First-principles data

MoF6 precursor or reactant on a fluorinated α-Al2O3(0001) surface with 15.3 bridging fluorine atoms per nm², coverage 0.73 per nm², intact by r2SCAN+rVV10 → smallest interatomic distance between non-bonded adsorbate F and surface F atoms 2.87 Å, largest change in Mo-F bond length on adsorption 0.001 Å
bare Si(001)-(2×1) surface with rebonded SB steps, reaction SiH2(g) → SiH2* (addition to dangling bonds; the Si atom bridges the two sites) at two neighbouring rebonded atoms at a step's foot (bare Si and bare Si), 4.73 nm² cell by HSE06-D3(BJ)//r2SCAN+rVV10 (remark: not checked against measurements; a structure isn't fully relaxed; the steps were kept buckled, though a level form with spins is lower in some methods) → energy of the product relative to the separated reactants -4.00 eV
Pt vacancy in a stack of amorphous HfO2 between Pt(111) electrodes, in the electrode's outer plane at interface 1, at a site bonded to 1 O + 9 Pt, 9.9×10¹³ per cm² by DFT-PBEsol (remark: one site in one model; only its sign was checked against measurements) → change in the barrier to electrons at the gate electrode (positive when the effective work function goes up) -0.03 eV
wurtzite BeO (space group P6_3mc), B_i by DFT (r2SCAN) (remark: the spin is unsure; a lower state may be missing; the guest may have taken a host atom's site) → number of unpaired electrons (q = +3) 0.0
AlN (space group P6_3mc), As on N's site at the prismatic stacking fault on (11-20), with a shift of 1/2[1-101], charge 0 by DFT (r2SCAN) (remark: not checked against measurements) → ΔE_seg (site adjacent to the fault plane, nearest position, negative = segregation favored) -0.778 eV
low-density amorphous structure of InGaZnO4 at 5.53 grams per cubic centimetre, Ga atom (bonded to 4 O; 2.31 Å from the defect) at interstitial H (charge -1; as a hydroxyl; nearest metals Ga at 2.3 Å, Zn at 2.6 Å, In at 2.8 Å, In at 2.8 Å and Zn at 2.9 Å) by DFT (r2SCAN) (remark: such values missed their lab check; a learned potential made the glass; it may ionize in a larger cell; metals trap two of the electrons, and in HSE06 such forms are almost never as stable as charge +1; includes a lasting rearrangement of the glass) → NQCC C_Q for Ga-71 -19.8 MHz, EFG tensor asymmetry 0.84
the reaction NH* → H* + N* on Si-terminated tetragonal MoSi2(112) by RPBE//rev-vdW-DF2 → forward activation barrier from the adsorbed reactant 1.28 eV
bond scission of adsorbed CHCHCHC that gives CCHCHC* and H* on rhodium (211) by optB88-vdW//rev-vdW-DF2 (remark: not checked against measurements) → reaction energy E_rxn, non-interacting separate adsorbates 0.01 eV
gas-phase reaction Al(CH3CH(CH3)O)(CH3)2 + cyclo[NHSiH2NHSiH2] → Al(NHSiH2NHSiH2OCH(CH3)2)(CH3)2, second reactant: a molecular model of a silazane ring of two Si; surface modeled: silicon nitride by ωB97X-D3(BJ) (remark: the new group bends back onto the metal, which a surface may not allow; a structure keeps a stray imaginary mode; the bond is only partly broken in the product) → ΔSr(T = 298 K, P = 1 bar) -202.4 J/(mol K), change in zero-point energy on reaction 10.6 kJ/mol
surface reaction H2_ads + F_ads → HF_ads + H_ads on Mo(110) by optB88-vdW//rev-vdW-DF2 (remark: the same calculation in rev-vdW-DF2 missed its lab check; probably too high; only an estimate, as no saddle converged) → activation energy relative to the separately adsorbed reactants 0.79 eV
gas-phase reaction AlCl2(NMe2) → AlCl2 + NMe2 by a collision-limit estimate on r2SCAN-D4//PBE0-D3(BJ) (remark: not checked against measurements) → log₁₀ of the upper-bound high-pressure-limit rate coefficient in s⁻¹ at 200 °C -19.9, log₁₀ of the upper-bound high-pressure-limit rate coefficient in s⁻¹ at 300 °C -13.0, log₁₀ of the upper-bound high-pressure-limit rate coefficient in s⁻¹ at 400 °C -8.2
the aqueous equilibrium [WO2(OH)2(H2O)2] + C3H4O4 ⇌ [WO2(C3H3O4)(OH)(H2O)] + 2 H2O, ligand, in any protonation state: malonate by ωB97M-V/SMD//B3LYP-D4 with 12 explicit outer waters (remark: not checked against measurements, and ωB97M-V/SMD's mean absolute error on binding constants is 1.8 log units) → log10(Keq) at T = 25 °C 1.0, ΔG° of reaction at 25 °C -5.6 kJ/mol
pair of neutral B and Si atoms in vacuum, lowest electronic state found, head-on collision, by centre-of-mass energy by scalar-relativistic MP2 (remark: not checked against measurements; less sure, as one determinant describes the pair poorly) → internuclear separation at closest approach for E = 1 eV 1.423 Å, internuclear separation at closest approach for E = 3 eV 1.350 Å
gas-phase dissociative ionization e⁻ + HfMeF3 → HfMeF2⁺ + F + 2 e⁻ by r2SCAN-D4//ωB97X-D3(BJ) (remark: not checked against measurements) → thermodynamic threshold energy at 0 K 14.37 eV
the third transition state in the aqueous oxidation of the Si-Si bond of SiH2(OH)-Si(SiH3)2GeH3 (a cluster model of SiGe) by H2O2, 3 further explicit waters, etchant at 1 mol/L, multistep oxidation; at this point: Si-O forms, Si-Si breaks, O-O breaks and H transfer by B3LYP-D4/C-PCM → r(Si–Si_leaving) 2.478 Å, imaginary frequency magnitude 459 1/cm
non-crystalline In–Ga–Zn oxide with [In]:[Ga]:[Zn] = 4:2:3, O atom (bonded to 2 In, 1 Ga and 1 Zn; 3.73 Å from the defect) at an O vacancy holding two H (charge 0; as two H on metals; the missing O was bonded to 3 In; nearest metals In at 2.0 Å, In at 2.2 Å, In at 2.3 Å, Ga at 3.0 Å and Zn at 3.1 Å) by HSE06 on r2SCAN geometries (remark: such values missed their lab check; a learned potential made the glass) → ¹⁷O C_Q -2.89 MHz
amorphous In-Ga-Zn oxide (In:Ga:Zn = 2:1:2), O atom (bonded to 3 In; 3.06 Å from the defect) at an O vacancy (charge 0; the missing O was bonded to 3 In and 1 Ga; nearest metals Ga at 1.6 Å, In at 1.9 Å, In at 2.4 Å, In at 2.4 Å and Ga at 3.5 Å) by DFT (r2SCAN) (remark: not checked against measurements; a learned potential made the glass; with the core hole its sign may differ) → initial-state chemical shift of the O 1s binding energy from its mean in the defect-free film -0.24 eV, initial-state chemical shift of the O 1s XPS binding energy from the same atom's defect-free value 0.23 eV
pair of neutral Mn and Ge atoms in vacuum, lowest electronic state found, classical scattering by the repulsive part of the potential, by centre-of-mass energy by scalar-relativistic ωB97M-V (remark: not checked against measurements) → diffusion cross-section Q⁽¹⁾ at E = 100 eV 3.67 Å², diffusion cross-section Q⁽¹⁾ at E = 300 eV 2.24 Å², diffusion cross-section Q⁽¹⁾ at E = 1000 eV 1.15 Å², diffusion cross-section Q⁽¹⁾ at E = 3000 eV 0.587 Å²
single Al-for-Co substitution 0.9 Å under the mixed Co–Si termination of CoSi(100), Al relaxes off the site by r2SCAN+rVV10 on rescaled rev-vdW-DF2 geometries (remark: the same calculation in rev-vdW-DF2 missed its lab check on pure metals; the slab may have a lower magnetic state; the clean slab may be magnetic) → E_f(Al_Co) vs. solid Al and FM bulk Co 0.57 eV
the gas-phase dissociative electron attachment e⁻ + SnH3(NHMe) → SnH3 + NHMe⁻ by PBE0-D3(BJ)//ωB97X-D3(BJ) (remark: not checked against measurements) → thermodynamic threshold energy at 0 K 2.40 eV
a-HfO2 (6.7 OH/nm²), tetrakis(dimethylamido)hafnium adsorbed on a full inhibitor layer of ethanethiol (bound by EtSH + OH* → C2H5S* + H2O; 3.3 per nm²), less one molecule per cell,, 1.19 nm² cell, gas at 10 Pa by transition-state theory on ωB97M-V//r2SCAN+rVV10 (remark: not checked against measurements; one patch of a glass that a learned potential made; with estimated vibrations) → log10 θeq of the intact molecule at 250 °C, neglecting reactions -3.2
the reaction CNH2* → NH2* + C* on Si-terminated TaSi2(10-12) by harmonic transition-state theory on rev-vdW-DF2 (remark: this method missed its lab check on barriers; the surface itself rearranges) → log10 k_fwd (s⁻¹) at 200 °C 1.4, log10 k_fwd (s⁻¹) at 300 °C 3.5, log10 k_fwd (s⁻¹) at 400 °C 4.9, log10 of the site-normalized backward rate constant in s⁻¹ at unit coverages, 300 °C -1.1
an adlayer of atomic B on Cu(111), 0.9 nm² cell by r2SCAN+rVV10//rev-vdW-DF2 (remark: lies above a mixture of thinner and denser layers in rev-vdW-DF2) → mean formation energy per adsorbate at 4.4 per nm², against BH3(g) and H2(g) -0.28 eV, mean formation energy per adsorbate at 6.7 per nm², against BH3(g) and H2(g) -0.57 eV, mean formation energy per adsorbate at 8.9 per nm², against BH3(g) and H2(g) -0.63 eV, mean formation energy per adsorbate at 11.1 per nm², against BH3(g) and H2(g) -0.70 eV, mean formation energy per adsorbate at 13.3 per nm², against BH3(g) and H2(g) -0.79 eV, mean formation energy per adsorbate at 15.5 per nm², against BH3(g) and H2(g) -0.77 eV
gas-phase reaction Al(C2H5)2Cp → Al(C2H5)(CH2)Cp + CH3 by CCSD(T)//PBE0-D3(BJ) (remark: not checked against measurements) → enthalpy of reaction at 298 K 340.0 kJ/mol
amorphous In-Ga-Zn oxide (In:Ga:Zn = 1:1:2), In atom (bonded to 5 O; 3.16 Å from the defect) at interstitial H (charge -1; as H on metal; nearest metals Zn at 1.7 Å, In at 2.1 Å, Zn at 2.3 Å, Ga at 2.6 Å and In at 3.2 Å) by HSE06 on r2SCAN geometries (remark: such values missed their lab check, which had only other elements; a learned potential made the glass; usually not the lowest form at this charge) → ¹¹⁵In quadrupolar coupling constant C_Q -180 MHz
elementary step AlClF2* + * → AlF2* + Cl* on RuAl(100) with Al termination by harmonic transition-state theory on RPBE//rev-vdW-DF2 → log10 k_fwd (s⁻¹) at 200 °C 3.1, log10 k_fwd (s⁻¹) at 300 °C 4.9, log10 k_fwd (s⁻¹) at 400 °C 6.1, log10 of the site-normalized backward rate constant in s⁻¹ at unit coverages, 300 °C 8.5, reactive sticking coefficient at 300 °C (log10) 0.0
elementary step CH3CHCH2* → CH3CHCH* + H* over the silicon-terminated (021) facet of C49-phase TiSi2 (axis convention a < c < b) by harmonic transition-state theory on RPBE//rev-vdW-DF2 (remark: the barrier may be too low, as DFT didn't follow the whole path) → log10 k_fwd (s⁻¹) at 200 °C 3.4, log10 k_fwd (s⁻¹) at 300 °C 5.0, log10 k_fwd (s⁻¹) at 400 °C 6.1, log10 of the site-normalized backward rate constant in s⁻¹ at unit coverages, 300 °C 2.8, reactive sticking coefficient at 300 °C (log10) -10.6
Nb at the coincidence interface of Mo(110) with N-terminated TiN(111), one solute atom per 0.98 nm², matched at 14:13 surface cells, rotated by 0.8°, TiN strained by 0.2% and -2.7% by DFT (r2SCAN) (remark: this method missed its lab check; an idealized interface, with no sites tried inside the TiN; the fracture surfaces are metastable) → change in Griffith work of interfacial separation per solute atom (Rice-Wang, negative if embrittling), solute on the molybdenum fracture surface 0.48 eV, Δ(2γ_int), solute on the Mo fracture surface 0.08 J m-2
PtF2 → PtF + F (gas phase) by ωB97M-V//ωB97X-D3(BJ) (remark: not checked against measurements) → bond dissociation energy D_0 4.37 eV
the second intermediate in the aqueous cleavage of the Si-Si bond of SiH(OSiH3)2-SiH3 (a cluster model of silicon's native oxide) by HF2⁻, 3 further explicit waters, etchant at 1 mol/L, associative path; at this point: with the bond broken and a new group on the center by ωB97M-V/SMD//B3LYP-D4 → intrinsic atomic orbital (IAO) charge on the Si center 1.74 e, intrinsic atomic orbital (IAO) charge of the departing silicon -0.28 e, Si-F WBO (newly formed bond) 0.61
AlN:Mg,Hf (4.17 and 4.17 cat%, respectively), layered hexagonal structure with the layers fixed flat, stress-free, one quasi-random Al44Mg2Hf2N48 cell by DFT-PBEsol (remark: not checked against measurements) → ΔE relative to wurtzite 148.6 meV per formula unit
supported Rh_3 cluster on a graphene sheet, lowest form found, unreacted with the surface by DFT-PBEsol (remark: the same calculation in r2SCAN+rVV10 missed its lab check) → island binding energy per atom with respect to well-separated adatoms (> 0 if bound) 1.00 eV, binding energy of one atom to the rest of the adsorbed cluster, relative to an isolated adatom (positive if bound) 1.87 eV, formation energy per atom relative to the bulk metal 3.33 eV, per-atom atomisation energy of the adsorbed cluster into gas-phase atoms, leaving the clean slab 3.34 eV